First-principles data

compound	symmetry	functional	result
Mn4GaSiC2	P-6m2	r²SCAN	interband ε2 (0.5 eV) 35; interband ε2 (0.75 eV) 36; interband ε2 (1 eV) 28; interband ε2 (1.25 eV) 23; interband ε2 (1.5 eV) 23; interband ε2 (2 eV) 30
Ca4RhPt	C2/c	r²SCAN	interband ε2 (0.5 eV) 47; interband ε2 (0.75 eV) 33; interband ε2 (1 eV) 30; interband ε2 (1.25 eV) 25; interband ε2 (1.5 eV) 18; interband ε2 (2 eV) 12
SrPdCu	P-6m2	r²SCAN	interband ε2 (3 eV) 9.2; interband ε2 (5 eV) 4.2
Sc2ZrNi3Al3	Amm2	r²SCAN	interband ε2 (3 eV) 14; interband ε2 (5 eV) 7.6